DFT results

At the MACE-MPA-0 (machine-learned potential) level, Cd substituting for Ag in BaMg2AgZn [I4mm] (1 in 9) shows a substitution energy E_sub of 0.08 eV.

According to r²SCAN+D3(BJ), W substituting for Mo in Sn2Mo2S7Te [Cm] (1 in 6) (remark: doubtful: it includes the strain energy of another functional's geometry) has a substitution energy E_sub of 0.16 eV.

At the HSE level, Cd on the Al site (9-fold site) in Al5Pd [I4/mcm, No. 140] (substitution level 1/40) shows a substitution energy E_sub of 0.51 eV.

According to GGA-PBEsol, Sn on the Sb site in VSbO5 [C2/c, No. 15] (substitution level 1/4) has a substitution energy E_sub of 1.18 eV.